{"compound": "β-ZrF4 (-111) surface", "system": "reaction Zr* + 4 F* + 3 HNMe2(g) → Zr vacancy + ZrF(NMe2)3(g) + 3 HF(g) at a top Zr atom (originally bonded to 6 F), 1.80 nm² cell", "method": "HSE06-D3(BJ)//r2SCAN+rVV10", "remark": "r2SCAN+rVV10 missed its lab check on which materials etch", "overall reaction energy per atom removed [eV]": 5.77}
{"compound": "α-cristobalite SiO2(101) with 4.9 Cl per nm²", "system": "etch step (*O)SiCl3 + HCl(g) + H2O(g) → *OH + H2O(g) + SiCl4(g) (HCl breaking the last Si-O back bond, with H2O as the proton's relay; once the site has reacted with 2 HCl), 1.63 nm² cell", "method": "rev-vdW-DF2//r2SCAN+rVV10", "remark": "not checked against measurements", "co-adsorption energy of both molecules before reaction (negative if bound) [eV]": -0.63, "reaction energy (from the separated reactants to the separated products) [eV]": 0.35, "reaction energy (from the separated reactants to the adsorbed products, before desorption) [eV]": -0.70, "desorption energy of both gaseous products [eV]": 1.06}
{"compound": "delta-ZnCl2 (100)", "system": "ligand transfer Cl* + Sn(acac)2 → acac* + SnCl(acac), which hands acac to a top Zn atom (originally bonded to 4 Cl), 1.82 nm² cell", "method": "r2SCAN+rVV10", "remark": "not checked against measurements; the product has a lower form", "reaction energy (from the separated reactants to the separated products) [eV]": 0.34}
{"compound": "Ta2AlC", "space_group": "P63/mmc, No. 194", "system": "Ir-on-Al substitution", "method": "r2SCAN", "remark": "not checked against measurements", "solution energy (against bulk Ir and bulk Al) [eV]": 0.28}
{"compound": "amorphous In-Ga-Zn oxide (In:Ga:Zn = 1:2:1)", "system": "H atom (neighbours Zn at 1.71 Å (which has 3 O), In at 1.97 Å (5 O); nearest O at 2.79 and 2.79 Å) at an O vacancy holding one H (charge +1; as H on metal; the missing O was bonded to 2 In, 1 Ga and 1 Zn; nearest metals Zn at 2.0 Å, In at 2.2 Å, In at 2.3 Å, Ga at 2.5 Å and In at 3.3 Å)", "method": "HSE06 on r2SCAN geometries", "remark": "such values missed their lab check, which had only other elements; a learned potential made the glass", "quadrupole coupling C_Q of ²H [MHz]": 0.042, "field-gradient asymmetry η": 0.81}
{"compound": "SiMe2Cl2 adsorbed on Si(111), with one H on each top Si atom", "system": "coverage 0.87 per nm², intact", "method": "rev-vdW-DF2//r2SCAN+rVV10", "remark": "not checked against measurements", "adsorption energy (negative if bound) [eV]": -0.29}
{"compound": "a-InGaZnO (In:Ga:Zn = 5:1:3)", "system": "In atom (bonded to 5 O; 3.30 Å from the defect) at an O vacancy holding one H (charge -1; as H on metal; the missing O was bonded to 2 In and 2 Zn; nearest metals Zn at 1.7 Å, Zn at 2.0 Å, In at 2.3 Å, In at 2.4 Å and Ga at 3.5 Å)", "method": "r2SCAN", "remark": "such values missed their lab check, which had only other elements; a learned potential made the glass; it may ionize in a larger cell; metals trap two of the electrons, and in HSE06 such forms are almost never as stable as charge +1", "quadrupole coupling C_Q of ¹¹⁵In [MHz]": 236, "field-gradient asymmetry η": 0.88}
{"compound": "antipolar orthorhombic (Pbca) HfO2 doped with 6.25 cat.% La, charge-compensated by oxygen vacancies on 1.56% of the O sites", "system": "clamped to the polar phase's (111) plane at +2% biaxial strain, in its own lowest orientation, one quasi-random Hf30La2O63 cell", "method": "r2SCAN", "remark": "not checked against measurements", "energy relative to the polar Pca21 film [meV per formula unit]": -11.5}